- zinc-blende InAs (space group F-43m), F on As's site, charge +2, F relaxed off the site, no free-carrier scattering, 1e20 defects/cm³, 300 K, relaxation-time approximation: r²SCAN + T-matrix and Boltzmann transport (remark: this method missed its lab check on dopants that give free carriers; the defect's scattering is probably a little low; the host's gap nearly or wholly closes in this functional; rough, as a distortion around the defect is nearly unstable) phonon frequency at 50% cumulative lattice thermal conductivity 0.72 THz, phonon mean free path (MFP) at which cumulative κ reaches 50% of the total 220 nm
- cubic dicopper oxide (space group No. 224), lithium interstitial (Li_i), in the lowest form on its migration path: DFT-PBEsol (remark: not checked against measurements) charge-state +1 relaxation volume, Fermi level pinned to the valence band edge -9.5 Å^3, ΔV_rel (q = +1, EF = EC) -6.6 Å^3
- a 3-atom In cluster on Cu(111), lowest flat-lying form: r²SCAN+rVV10 min. d(In–In), intracluster 3.00 Å, nearest-neighbor distance to a surface Cu atom 2.62 Å, cluster charge by Bader (QTAIM) partitioning 0.80 e, total Hirshfeld spin moment of the cluster 0.0 Bohr magnetons, adhesion energy from a single-point free-cluster reference at the supported geometry (positive if bound) 6.04 eV
- clean (111) surface of iridium, Cl atom (bonded to 3 Ir of the surface) of reacted BCl3 (split into BCl2 (on Ir) and Cl (on Ir)), coverage 0.98 per nm²: RPBE ΔSCF on r²SCAN+rVV10 geometries (remark: not checked against measurements; other products may be lower) chemical shift of the chlorine 2p3/2 binding energy relative to chlorine bonded to boron in BCl3 vapour, corrected by adding the work function of the adsorbate-free surface -2.60 eV
- gaseous IrS2, name: iridium disulfide: PBE0-D3(BJ)//ωB97X-D3(BJ) ΔE_elec (quartet − doublet) 0.12 eV
- hexagonal boron nitride, arsenic interstitial (As_i): DFT-HSE06 (remark: a lower state may be missing; a charge may not be stable; the host's gap may be too narrow; this method missed its lab check) (3+/2+) CTL above the VBM 0.17 eV, (3+/2+) CTL below the CBM 5.35 eV
- zinc-blende GaP (space group F-43m), interstitial O, neutral, 1e20 defects/cm³: r²SCAN + T-matrix and Boltzmann transport (remark: this method missed its lab check; rough, as an atom is too loosely held to be harmonic) thermal conductivity (lattice part, 200 K) 77.0 W m-1 K-1, thermal conductivity (lattice part, 400 K) 42.5 W m-1 K-1, thermal conductivity (lattice part, 600 K) 29.4 W m-1 K-1
- a-InGaO (In:Ga = 1:5), 12 O atoms (those within 4 Å of the defect) at interstitial H (charge -1; as H on metal; nearest metals Ga at 1.6 Å, In at 2.5 Å, Ga at 3.0 Å, Ga at 3.2 Å and Ga at 3.5 Å): DFT-r2SCAN (remark: not checked against measurements; a learned potential made the glass; usually not the lowest form at this charge; without the cell's charged background, about 0.2 eV higher per unit of positive charge) average initial-state O 1s core-level binding energy shift relative to the same atoms in the defect-free structure -0.18 eV